Simulation summary

| compound | case | method | remark | result |
|---|---|---|---|---|
| anatase TiO2 with 3 Ce for Ti in 8 formula units | one quasi-random cell, stress-free, space group P1 | HSE06 on r2SCAN+rVV10 geometries | not checked against measurements; the anatase cell is probably only metastable; the anatase cell is partly reconstructed; functionals give different forms of the anatase cell; the relaxation didn't fully converge | calculated electronic band gap 2.71 eV |
| tetragonal (P42/nmc) HfO2 with Er on 18.8% of the cation sites and compensating vacancies on 4.69% of the O sites | stress-free, one quasi-random Hf26Er6O61 cell | r²SCAN | not checked against measurements; the tetragonal cell is distorted, and is tetragonal only on average; nearer to cubic than to tetragonal; 4f levels left out | calculated electronic band gap (counting any defect levels) 4.73 eV |
| P21/c-phase Hf0.5Zr0.5O2 with 6.25% of cation sites La, 6.25% of cation sites Al and 3.12% of O sites vacant to compensate charge | stress-free, one quasi-random Hf14Zr14La2Al2O62 cell | HSE06 on r2SCAN+rVV10 geometries | not checked against measurements | calculated electronic band gap (counting any defect levels) 5.40 eV |
| La/Nb co-substituted Pca2₁ HfO2 (La on 3.12% of cation sites, Nb on 3.12% of cation sites) | stress-free, one quasi-random Hf30LaNbO64 cell | r²SCAN | not checked against measurements | calculated electronic band gap (counting any defect levels) 3.50 eV |
| SnS-structured monolayer SnSe | at -2% strain along the armchair axis with the other axis held, relaxed from a polar start | HSE06 on r2SCAN+rVV10 geometries | not checked against measurements | calculated electronic band gap 1.55 eV |
| La-doped polar orthorhombic (Pca2_1) HfO2 with La on 6.25% of cation sites, compensating vacancies on 1.56% and uncompensated vacancies on 1.56% of the O sites | stress-free, one quasi-random Hf30La2O62 cell | r2SCAN+rVV10 | not checked against measurements | calculated electronic band gap (counting any defect levels) 0.66 eV |
| anatase TiO2 with 2 Al for Ti and 1 O vacancy in 8 formula units | lowest arrangement found, (101) film at 0% biaxial strain, space group P-1 | DD-PBE0 on r2SCAN+rVV10 geometries | not checked against measurements; the anatase cell is partly reconstructed; for one orientation of the dopants | calculated electronic band gap 4.48 eV |
| the 180° domain wall on (11-20) in wurtzite ZnO | the armchair inversion boundary, at +2% biaxial strain across the polar axis | r2SCAN+rVV10 | not checked against measurements; small changes of the gap are unreliable | calculated electronic band gap (of a single domain, on the supercell's k-mesh) 1.23 eV; calculated electronic band gap (with the walls, on the supercell's k-mesh) 1.23 eV; ΔE_VBM relative to a single domain 0.02 eV; ΔE_CBM (vs. single domain) 0.02 eV |
| Y-doped layered hexagonal Al0.83Sc0.17N (8.33% of cation sites, layers held flat) | stress-free, one quasi-random Al36Sc8Y4N48 cell | HSE06 on r2SCAN+rVV10 geometries | this method missed its lab check | calculated electronic band gap (counting any defect levels) 3.00 eV |
| Hf0.75Zr0.25O2, polar orthorhombic Pca21 structure, O sublattice 3.12% vacant with no charge compensation | stress-free, one quasi-random Hf24Zr8O62 cell, uniform polarization reversal through the tetragonal structure | HSE06 on r2SCAN+rVV10 geometries | - | calculated electronic band gap (at the transition state) 2.27 eV |
| Mg-doped antipolar orthorhombic Pbca ZrO2 with 3.12% Mg on the cation sites and 1.56% charge-compensating O vacancies on the O sites | clamped to the polar phase's (111) plane at -3% biaxial strain, in its own lowest orientation, one quasi-random Zr31MgO63 cell | LDA | not checked against measurements | calculated electronic band gap (counting any defect levels) 3.69 eV |
| wurtzite ZnO with 33.3% Mg on the cation sublattice | (0001) film at -2% biaxial strain, one quasi-random Zn32Mg16O48 cell, uniform polarization reversal through the layered hexagonal structure | HSE06 on r2SCAN+rVV10 geometries | - | calculated electronic band gap (at the transition state) 3.52 eV |
| tetragonal P42/nmc HfO2 with Ba substituting 3.12% of the cation sites and charge-compensating vacancies on 1.56% of the O sites | clamped to the polar phase's (111) plane at -1% biaxial strain, in its own lowest orientation, one quasi-random Hf31BaO63 cell | HSE06 on r2SCAN+rVV10 geometries | not checked against measurements; the tetragonal cell is distorted, and is tetragonal only on average | calculated electronic band gap (counting any defect levels) 6.00 eV |
| tetragonal (P42/nmc) Hf0.5Zr0.5O2 with Ce on 12.5% of the cation sites | stress-free, one quasi-random Hf14Zr14Ce4O64 cell | HSE06 | not checked against measurements | calculated electronic band gap (counting any defect levels) 4.23 eV |
| polar o-ZrO2 (Pca21) with 12.5% La on the cation sublattice, 3.12% compensating vacancies on the O sublattice and sequential dopant filling of neighboring cation planes normal to the a axis | stress-free, Zr28La4O62 cell | r2SCAN+rVV10 | not checked against measurements; a more distorted form of the stress-free polar phase is lower | calculated electronic band gap (counting any defect levels) 4.10 eV |
| layered hexagonal (held flat) AlN with B on 8.33% of the cation sites, with the dopants filling adjacent basal planes in turn | stress-free, Al44B4N48 cell | HSE06 on r2SCAN+rVV10 geometries | this method missed its lab check | calculated electronic band gap (counting any defect levels) 4.20 eV |
| tetragonal HfO2 in P42/nmc with La at 3.12% and Sc at 3.12% of the cation sites and O vacancies at 1.56% of the O sites for charge neutrality | stress-free, one quasi-random Hf30LaScO63 cell | HSE06 on r2SCAN+rVV10 geometries | not checked against measurements; the tetragonal cell is distorted, and is tetragonal only on average | calculated electronic band gap (counting any defect levels) 5.93 eV |
| P21/c-phase HfO2 with 12.5% of cation sites Gd, 6.25% of cation sites Si and 3.12% of O sites vacant to compensate charge | stress-free, one quasi-random Hf26Gd4Si2O62 cell | LDA | not checked against measurements; 4f levels left out | calculated electronic band gap (counting any defect levels) 3.69 eV |
| polar orthorhombic (Pca21) Hf0.5Zr0.5O2 with Mn on 3.12% of the cation sites and compensating vacancies on 1.56% of the O sites | stress-free, one quasi-random Zr16Hf15MnO63 cell | HSE06 on r2SCAN+rVV10 geometries | not checked against measurements | calculated electronic band gap (counting any defect levels) 3.62 eV |
| α-PbO2-type TiO2 | stress-free, space group Pbcn | HSE06 on r2SCAN+rVV10 geometries | not checked against measurements; the α-PbO2-type cell's phonons weren't tested | calculated electronic band gap 4.23 eV |
| antipolar orthorhombic HfO2 (space group Pbca) in which lanthanum substitutes for 12.5% of the cations and fluorine for 6.25% of the anions | stress-free, one quasi-random Hf28La4O60F4 cell | HSE06 on r2SCAN+rVV10 geometries | not checked against measurements | calculated electronic band gap (counting any defect levels) 5.89 eV |
| wurtzite Al0.67Sc0.33N with 8.33% Ga on the cation sublattice | (0001) film at +1% biaxial strain, one quasi-random Al28Sc16Ga4N48 cell, lowest unconstrained path found for polarization reversal in 48 formula units | HSE06 on r2SCAN+rVV10 geometries | - | calculated electronic band gap (at the transition state) 4.01 eV |
| monoclinic (P21/c) HfO2 with Y on 3.12% of the cation sites and Nb on 3.12% of the cation sites | stress-free, one quasi-random Hf30YNbO64 cell | PBEsol | not checked against measurements | calculated electronic band gap (counting any defect levels) 3.00 eV |
| sphalerite-structure Al0.83Sc0.17N:Lu (8.33 at.% of cations) | stress-free, one quasi-random Al36Sc8Lu4N48 cell | LDA | the same calculation in HSE06 missed its lab check | calculated electronic band gap (counting any defect levels) 2.88 eV |